Calculated properties

compound; symmetry; case; functional; remark; top zone-centre optical mode [cm⁻¹]
Be1 Mg3 S2 Se2; R3m; -; r2SCAN meta-GGA; without LO-TO splitting; 604
Ca1 O8 Te1 Zr2; Cmmm; -; HISS; without LO-TO splitting; 850
As4 Ge1 Mg2 Pb1; I-4; -; DFT (PBEsol); without LO-TO splitting; 297
Br1 Cl1 Sr1; R-3m; fixed BaClBr cell; SevenNet-0 (machine-learned potential); without LO-TO splitting; 154